With harmonic transition-state theory on RPBE//rev-vdW-DF2, we obtain for CCC(CH3)CO(ads) → CCC(CH2)CO(ads) + H(ads) on the Ru(10-15) surface a log10 of the forward rate constant in s⁻¹ at 200 °C of 2.6, a log10 of the forward rate constant in s⁻¹ at 300 °C of 4.3, a log10 of the forward rate constant in s⁻¹ at 400 °C of 5.6 and a log10 of the reverse rate constant in s⁻¹ at 300 °C, per site at unit coverages of 5.9.
With harmonic transition-state theory on r2SCAN+rVV10//rev-vdW-DF2, we obtain for ring-opening reaction of cyclo[CCCH(O)CHCHCH]* to adsorbed CHCHCHCCCHO over Rh(211) (remark: the same calculation in rev-vdW-DF2 missed its lab check on barriers; the slab's lower magnetic state isn't used) a log10 of the forward rate constant in s⁻¹ at 200 °C of 4.0, a log10 of the forward rate constant in s⁻¹ at 300 °C of 5.8, a log10 of the forward rate constant in s⁻¹ at 400 °C of 7.0 and a lg(k_rev/s⁻¹) at 300 °C of 2.9.
Calculations on Mo(CH3)Cl(ads) → Mo(CH3)(ads) + Cl(ads) on the Mo(321) surface with harmonic transition-state theory on rev-vdW-DF2 (remark: this method missed its lab check on barriers) yield a log10 of the forward rate constant in s⁻¹ at 200 °C of 12.1, a log10 of the forward rate constant in s⁻¹ at 300 °C of 12.2, a log10 of the forward rate constant in s⁻¹ at 400 °C of 12.3 and a log10 of the reverse rate constant in s⁻¹ at 300 °C, per site at unit coverages of 9.4.
With harmonic transition-state theory on rev-vdW-DF2, we obtain for TaNI4* + H* → TaNI3* + HI* on the N-terminated ε-TaN(10-11) surface (remark: this method missed its lab check on barriers; only an estimate, as no saddle converged) a log10 of the forward reaction rate per site in s⁻¹ at unit coverages and 200 °C of -12.6, a log10 of the forward reaction rate per site in s⁻¹ at unit coverages and 300 °C of -8.0, a log10 of the forward reaction rate per site in s⁻¹ at unit coverages and 400 °C of -4.8 and a log10 of the reverse rate constant in s⁻¹ at 300 °C, per site at unit coverages of 1.8.
Calculations on the reaction Al(CH3CH(CH2)CH3)2(hfac)* → Al(CH3CH(CH2)CH3)(hfac)* + CH3CH(CH2)CH3* on Al-terminated θ-CuAl2(001) (hfac: hexafluoroacetylacetonate) with harmonic transition-state theory on r2SCAN+rVV10//rev-vdW-DF2 (remark: the same calculation in rev-vdW-DF2 missed its lab check on barriers; further bonds break past the saddle) yield a log10 of the forward rate constant in s⁻¹ at 200 °C of 7.7, a log10 of the forward rate constant in s⁻¹ at 300 °C of 8.7, a log10 of the forward rate constant in s⁻¹ at 400 °C of 9.4, a log10 of the reverse rate constant in s⁻¹ at 300 °C, per site at unit coverages of 3.8 and a log10 of the reactive sticking coefficient at 300 °C of 0.0.
Calculations on the reaction Co(acac)3* → Co(CH3C(O)CHC(CH2)O)(acac)2* + H* on Si-terminated CoSi2(111) (acac: acetylacetonate) with harmonic transition-state theory on r2SCAN+rVV10//rev-vdW-DF2 (remark: the same calculation in rev-vdW-DF2 missed its lab check on barriers) yield a log10 of the forward rate constant in s⁻¹ at 200 °C of 5.1, a log10 of the forward rate constant in s⁻¹ at 300 °C of 6.5, a log10 of the forward rate constant in s⁻¹ at 400 °C of 7.5, a log10 of the reverse rate constant in s⁻¹ at 300 °C, per site at unit coverages of -3.6 and a log10 of the reactive sticking coefficient at 300 °C of -3.6.
Calculations on H2* dissociation to 2 H* on Ir(111) pre-covered with 23.3 B atoms/nm² (1.03 nm² surface supercell) with harmonic transition-state theory on rev-vdW-DF2 (remark: this method missed its lab check on clean surfaces' barriers; the search may have missed a lower arrangement of the layer) yield a log10 of the forward rate constant in s⁻¹ at 200 °C of 6.9, a log10 of the forward rate constant in s⁻¹ at 300 °C of 7.5, a log10 of the forward rate constant in s⁻¹ at 400 °C of 7.9, a log10 of the reverse rate constant in s⁻¹ at 300 °C, per site at unit coverages of -0.4 and a log10 of the reactive sticking coefficient at 300 °C of -3.9.
With harmonic transition-state theory on RPBE//rev-vdW-DF2, we obtain for the surface reaction W(OH)* + H* → W* + H2O* on the Si-terminated tetragonal WSi2(112) surface (remark: the saddle is only one stage's, and another may be higher; DFT didn't follow the whole path) a log10 of the forward reaction rate per site in s⁻¹ at unit coverages and 200 °C of -14.3, a log10 of the forward reaction rate per site in s⁻¹ at unit coverages and 300 °C of -9.6, a log10 of the forward reaction rate per site in s⁻¹ at unit coverages and 400 °C of -6.3 and a log10 of the reverse rate constant in s⁻¹ at 300 °C, per site at unit coverages of 10.3.
Calculations on the reaction Ti(CH3CH(CH3)O)* → Ti* + CH3CH(CH3)O* on Si-terminated C49-TiSi2(021) (axes a < c < b) with harmonic transition-state theory on rev-vdW-DF2 (remark: this method missed its lab check on barriers; the saddle has no imaginary mode on a rigid slab) yield a log10 of the forward rate constant in s⁻¹ at 200 °C of -4.7, a log10 of the forward rate constant in s⁻¹ at 300 °C of -1.8, a log10 of the forward rate constant in s⁻¹ at 400 °C of 0.2 and a log10 of the reverse rate constant in s⁻¹ at 300 °C, per site at unit coverages of 2.9.
With harmonic transition-state theory on r2SCAN+rVV10//rev-vdW-DF2, we obtain for loss of one Br atom from adsorbed AlBr2 to the surface, forming AlBr* and Br*, on Al-terminated Al3Ta(110) (remark: the same calculation in rev-vdW-DF2 missed its lab check on barriers) a log10 of the forward rate constant in s⁻¹ at 200 °C of 5.0, a log10 of the forward rate constant in s⁻¹ at 300 °C of 6.3 and a log10 of the forward rate constant in s⁻¹ at 400 °C of 7.2.
Calculations on the surface step Al(Me-amd)(CH3)2(ads) → Al(Me-amd)(CH3)(ads) + CH3(ads) on the Al/Ni termination of NiAl(110) (Me-amd: N,N'-dimethylacetamidinate) with harmonic transition-state theory on r2SCAN+rVV10//rev-vdW-DF2 (remark: the same calculation in rev-vdW-DF2 missed its lab check on barriers) yield a log10 of the forward rate constant in s⁻¹ at 200 °C of 11.0, a log10 of the forward rate constant in s⁻¹ at 300 °C of 11.4, a log10 of the forward rate constant in s⁻¹ at 400 °C of 11.7, a log10 of the reverse rate constant in s⁻¹ at 300 °C, per site at unit coverages of 8.8 and a log10 of the reactive sticking coefficient at 300 °C of 0.0.
Calculations on NO* dissociation to N* and O* on the Si-terminated (112) surface of tetragonal MoSi2 with harmonic transition-state theory on optB88-vdW//rev-vdW-DF2 (remark: the same calculation in rev-vdW-DF2 missed its lab check on barriers; the surface itself rearranges) yield a log10 of the forward rate constant in s⁻¹ at 200 °C of 12.1, a log10 of the forward rate constant in s⁻¹ at 300 °C of 12.3, a log10 of the forward rate constant in s⁻¹ at 400 °C of 12.5 and a log10 of the reverse rate constant in s⁻¹ at 300 °C, per site at unit coverages of -11.7.
With harmonic transition-state theory on rev-vdW-DF2, we obtain for the reaction Ni(iPr-amd)2* + H* → Ni(iPr-amd)* + HiPr-amd* on Ni-terminated δ-Ni2Si(100) (axes b < a < c) (HiPr-amd: N,N'-diisopropylacetamidine, iPr-amd: N,N'-diisopropylacetamidinate) (remark: this method missed its lab check on barriers; only an estimate, as no saddle converged) a log10 of the forward reaction rate per site in s⁻¹ at unit coverages and 200 °C of 0.6, a log10 of the forward reaction rate per site in s⁻¹ at unit coverages and 300 °C of 2.9, a log10 of the forward reaction rate per site in s⁻¹ at unit coverages and 400 °C of 4.6 and a log10 of the reverse rate constant in s⁻¹ at 300 °C, per site at unit coverages of -12.1.
Calculations on the reaction CH2CHC* → CHCHC* + H* on Ru/Si-terminated CsCl-type RuSi(110) with harmonic transition-state theory on r2SCAN+rVV10//rev-vdW-DF2 (remark: the same calculation in rev-vdW-DF2 missed its lab check on barriers) yield a log10 of the forward rate constant in s⁻¹ at 200 °C of -1.3, a log10 of the forward rate constant in s⁻¹ at 300 °C of 1.2, a log10 of the forward rate constant in s⁻¹ at 400 °C of 3.0 and a log10 of the reverse rate constant in s⁻¹ at 300 °C, per site at unit coverages of 3.3.
With harmonic transition-state theory on r2SCAN+rVV10//rev-vdW-DF2, we obtain for the surface reaction Al(C2H5)3Cl_ads → Al(C2H5)2Cl_ads + C2H5_ads on Al3Ti(110), Al termination (remark: the same calculation in rev-vdW-DF2 missed its lab check on barriers; an earlier saddle may be higher; only an estimate, as no saddle converged; further bonds break past the saddle) a log10 of the forward rate constant in s⁻¹ at 200 °C of 9.2, a log10 of the forward rate constant in s⁻¹ at 300 °C of 9.8, a log10 of the forward rate constant in s⁻¹ at 400 °C of 10.3 and a log10 of the reverse rate constant in s⁻¹ at 300 °C, per site at unit coverages of 6.6.
Calculations on the reaction Al(C2H5)3F* + RuF4* → Al(C2H5)2F* + Ru(C2H5)F4* on Al-terminated RuAl(100) with harmonic transition-state theory on optB88-vdW//rev-vdW-DF2 (remark: the same calculation in rev-vdW-DF2 missed its lab check on barriers; the barrier may be too low, as DFT didn't follow the whole path) yield a log10 of the forward reaction rate per site in s⁻¹ at unit coverages and 200 °C of -0.2, a log10 of the forward reaction rate per site in s⁻¹ at unit coverages and 300 °C of 2.2, a log10 of the forward reaction rate per site in s⁻¹ at unit coverages and 400 °C of 3.8 and a log10 of the reverse rate constant in s⁻¹ at 300 °C, per site at unit coverages of 2.7.